{"formula": "β-SnS", "xc": "rev-vdW-DF2", "lowest photon energy hν with α ≥ 10 μm⁻¹ [eV]": 1.281, "reflectance R at λ = 589 nm [%]": 54.96, "refractive index at 589 nm": 5.268, "optical extinction coefficient at a wavelength of 589 nm": 2.739, "refractive index at 193 nm": 0.944, "optical extinction coefficient at a wavelength of 193 nm": 1.998, "lab value": "SnS (orthorhombic): refractive index 3.6 (single crystal, infrared, extrapolated to zero wavelength, excluding lattice and free-carrier parts, infrared reflection)"}
{"formula": "H4NiO2F2", "sg": "C2/m", "xc": "HSE06 hybrid DFT", "lowest photon energy hν with α ≥ 10 μm⁻¹ [eV]": 8.255, "reflectance R at λ = 589 nm [%]": 3.926, "refractive index at 589 nm": 1.494, "optical extinction coefficient at a wavelength of 589 nm": 0.000, "refractive index at 193 nm": 1.601, "optical extinction coefficient at a wavelength of 193 nm": 0.000}
{"formula": "α-NO2", "xc": "rev-vdW-DF2", "lowest photon energy hν with α ≥ 10 μm⁻¹ [eV]": 3.553, "reflectance R at λ = 589 nm [%]": 12.56, "refractive index at 589 nm": 2.098, "optical extinction coefficient at a wavelength of 589 nm": 0.000, "refractive index at 193 nm": 0.395, "optical extinction coefficient at a wavelength of 193 nm": 1.280}
{"formula": "Al2MgO4 spinel", "case": "uniaxial strain ε = -0.75% along [111]", "xc": "HSE06 hybrid DFT", "remark": "doubtful: the k-mesh, or the interpolation on it, may be too coarse", "lowest photon energy hν with α ≥ 10 μm⁻¹ [eV]": 7.535}
{"formula": "Zn3Hg2CdSe6", "sg": "Pmm2", "xc": "GW (G0W0@r²SCAN)", "lowest photon energy hν with α ≥ 10 μm⁻¹ [eV]": 2.553, "reflectance R at λ = 589 nm [%]": 22.83, "refractive index at 589 nm": 2.797, "optical extinction coefficient at a wavelength of 589 nm": 0.284, "refractive index at 193 nm": 2.186, "optical extinction coefficient at a wavelength of 193 nm": 2.112}
{"formula": "HfLi2SSe2", "sg": "C2/m", "xc": "HSE06 hybrid DFT", "lowest photon energy hν with α ≥ 10 μm⁻¹ [eV]": 2.824, "reflectance R at λ = 589 nm [%]": 23.06, "refractive index at 589 nm": 2.847, "optical extinction coefficient at a wavelength of 589 nm": 0.052, "refractive index at 193 nm": 2.423, "optical extinction coefficient at a wavelength of 193 nm": 1.552}
{"formula": "TiGeO4", "sg": "I-4", "case": "cell parameters taken from SiGeO4", "xc": "HSE06 hybrid DFT", "lowest photon energy hν with α ≥ 10 μm⁻¹ [eV]": 6.715, "reflectance R at λ = 589 nm [%]": 6.685, "refractive index at 589 nm": 1.697, "optical extinction coefficient at a wavelength of 589 nm": 0.000, "refractive index at 193 nm": 2.221, "optical extinction coefficient at a wavelength of 193 nm": 0.034}
{"formula": "PtHfCa4O8", "sg": "P2/m", "case": "(010) in-plane biaxial strain of -4.5%, no out-of-plane cell relaxation", "xc": "DFT (PBEsol)", "lowest photon energy hν with α ≥ 10 μm⁻¹ [eV]": 3.530, "reflectance R at λ = 589 nm [%]": 16.77, "refractive index at 589 nm": 2.386, "optical extinction coefficient at a wavelength of 589 nm": 0.023, "refractive index at 193 nm": 2.512, "optical extinction coefficient at a wavelength of 193 nm": 1.051}
{"formula": "AlNa2H5", "sg": "P4/mmm", "case": "(110) plane strained biaxially by +2.4%", "xc": "DD-PBE0", "lowest photon energy hν with α ≥ 10 μm⁻¹ [eV]": 7.162, "reflectance R at λ = 589 nm [%]": 5.564, "refractive index at 589 nm": 1.617, "optical extinction coefficient at a wavelength of 589 nm": 0.000, "refractive index at 193 nm": 2.013, "optical extinction coefficient at a wavelength of 193 nm": 0.024}
{"formula": "Mg2SnSiN4", "sg": "I-42m", "case": "+1% uniaxial strain along [001]", "xc": "r2SCAN meta-GGA", "lowest photon energy hν with α ≥ 10 μm⁻¹ [eV]": 3.859, "reflectance R at λ = 589 nm [%]": 16.31, "refractive index at 589 nm": 2.355, "optical extinction coefficient at a wavelength of 589 nm": 0.000, "refractive index at 193 nm": 2.282, "optical extinction coefficient at a wavelength of 193 nm": 1.028}
{"formula": "HfZr2S2Se4", "sg": "P3m1", "case": "(0001) plane strained biaxially by +0.75%", "xc": "PBEsol0", "lowest photon energy hν with α ≥ 10 μm⁻¹ [eV]": 2.685, "reflectance R at λ = 589 nm [%]": 28.21, "refractive index at 589 nm": 3.266, "optical extinction coefficient at a wavelength of 589 nm": 0.000, "refractive index at 193 nm": 2.596, "optical extinction coefficient at a wavelength of 193 nm": 1.758}
{"formula": "MgCaGe", "sg": "P-62m", "case": "uniaxial strain ε = +0.8% along [0001]", "xc": "PBE0", "remark": "doubtful: the run may have ended in a false, metastable or unconverged electronic or spin state", "lowest photon energy hν with α ≥ 10 μm⁻¹ [eV]": 1.757, "reflectance R at λ = 589 nm [%]": 59.16, "refractive index at 589 nm": 5.893, "optical extinction coefficient at a wavelength of 589 nm": 3.194, "refractive index at 193 nm": 0.992, "optical extinction coefficient at a wavelength of 193 nm": 1.942}